moskvinite-(Y) (KNa₂YSi₆O₁₅), point defect Na_K by r2SCAN with HSE06 band edges → luminescence band width at 300 K for capture of an electron by the defect with charge +1 0.86 eV
LaCuOS (P4/nmm, tetragonal), point defect Mg_La by HSE06 → (−/0) level relative to the valence band maximum 0.04 eV, (−/0) level's depth below the conduction band minimum 2.85 eV
LaRh6Ge4 (P-6m2), (10-10) surface, ending in half a plane of La over 2 Rh by r2SCAN → E_vac − E_F 3.13 eV
SI₂O₆ (C2/c, monoclinic), point defect Cuᵢ, in equilibrium with the phases into which the crystal would decompose by r2SCAN+rVV10 with HSE06 band edges (remark: further charges may be stable) → E_form (E_F at midgap) 2.34 eV
β-Ta₃Ge (001) surface, top layer Ta (out of TaGe), then Ge (out of TaGe) and Ta by r2SCAN → surface formation energy 2.60 J m⁻²
B-type Sc₂O₃ (C2/m, monoclinic), point defect S_O, site 2a at 0 0 0 by DD-RSH-CAM (remark: further charges may be stable) → (2+/4+) level relative to the valence band maximum 1.48 eV, (2+/4+) level's depth below the conduction band minimum 4.95 eV, (0/2+) level relative to the valence band maximum 2.05 eV, (0/2+) level's depth below the conduction band minimum 4.38 eV
monoclinic Cu₂SnS₃, point defect Mg_Cu, site 4a at 0.01 0.25 0.5, in the growth that favours it most by r2SCAN with HSE06 band edges (remark: further charges may be stable) → defect formation energy at the valence band maximum (q = +1) 0.17 eV
strontium palladium germanide (Sr₂Pd₃Ge) (R-3m, rhombohedral), (0001) surface plane, top layer Ge, then Sr by r2SCAN → E_vac − E_F 2.60 eV
α-Ba₂ZrF₈ (100) surface, top layer Ba, then 2 F by r2SCAN → E − E_VBM of occupied surface states 0.21 eV, directionally averaged tensile surface stress 0.0 N/m
barium lanthanum silver sulfide (Ba₂LaAg₅S₆) (C2/m, monoclinic), point defect Hᵢ, in the growth that favours it most by r2SCAN with HSE06 band edges → defect formation energy at the valence band maximum (q = +1) 0.54 eV, defect formation energy at the valence band maximum (q = 0) 2.58 eV, defect formation energy at the valence band maximum (q = -1) 3.43 eV
Ti3SnO8 (Immm), Sn and Ti on each other's sites, charge: 0 by r2SCAN → ΔE for site exchange of a nearby atom pair -0.28 eV
monoclinic ZrO₂ (P2₁/c, monoclinic), v_O-v_Zr associate by HSE06 (remark: the host may rearrange around v_O–v_Zr(+2); a lower state of v_O–v_Zr(+2) may be missing) → total magnetic moment in charge state +2 0 Bohr magnetons
Ge₃As₂Se₆ (0001) surface (R-3m, rhombohedral), top layer Se, then As by r2SCAN+rVV10 → work of cleavage 20.6 meV/Å², directionally averaged tensile surface stress 0.1 N/m
alpha-Al₂O₃ (R-3c, rhombohedral), Ca_Al-Ca_Al associate by HSE06 (remark: the host may rearrange around Ca_Al–Ca_Al(+2)) → binding energy of the complex (Ca_Al⁺ + Ca_Al⁺ ⇌ (Ca_Al-Ca_Al)²⁺, positive means attraction) 0.66 eV
Mg3Fe2O7 (Cmc21), (100) surface, ending in O over Mg by r2SCAN+U → directionally averaged tensile surface stress -0.3 N/m
RbCdCl3 (Pnma), Y on Cd's site by r2SCAN+rVV10 with HSE06 band edges → full width at half maximum of the emission band at 300 K for hole capture at charge 0 0.63 eV
Cu2ZnSiS4 (Pmn21), Cu vacancy by DD-RSH-CAM → (−/0) level relative to the valence band maximum 0.16 eV, (−/0) level's depth below the conduction band minimum 3.14 eV
Ag3FeF8 (P1), (100) surface, ending in Ag over 4 F and, on the other side, ending in F over 3 F by r2SCAN → mean E_surf 0.18 J m⁻², mean direction-averaged surface stress (tensile positive) -0.4 N/m
Ga4As3P (P-43m), (100) surface, ending in half a plane of Ga over AsP, from the bulk band edges by HSE06 → CBM depth below vacuum 3.36 eV
Pd3P2S8 (P-3m1), Gd on Pd's site by r2SCAN+rVV10 with HSE06 band edges (remark: further charges may be stable) → number of unpaired spins in the +1 charge state (4f electrons not counted) 0.00, number of unpaired spins in the 0 charge state (4f electrons not counted) 1
barium samarium platinum oxide (BaSm₂PtO₅) (P4/mbm, tetragonal), (100) surface plane, top layer Sm, then 2 O, from the bulk band edges by r2SCAN (remark: The ionisation energy lies outside the usual range, so it may be wrong; 4f levels left out) → ionization potential 1.51 eV
W0.75Hf0.25Se2 (P63/mmc), random alloy by r2SCAN+rVV10 → volume 21.6 A^3/atom
PdSi₃P₄ (101) surface (I-42m, tetragonal), top layer half a plane of Pd, then P by r2SCAN → surface formation energy 0.78 J m⁻²
monoclinic HfO₂ (P2₁/c, monoclinic), Mg_Hf-Ta_Hf associate by PBE0 → binding energy of the complex (Mg_Hf²⁻ + Ta_Hf⁺ ⇌ (Mg_Hf-Ta_Hf)⁻, positive means attraction) 0.61 eV, binding energy of the complex (Mg_Hf²⁻ + Ta_Hf⁰ ⇌ (Mg_Hf-Ta_Hf)²⁻, positive means attraction) 0.12 eV, binding energy of the complex (Mg_Hf²⁻ + Ta_Hf⁻ ⇌ (Mg_Hf-Ta_Hf)³⁻, positive means attraction) -0.33 eV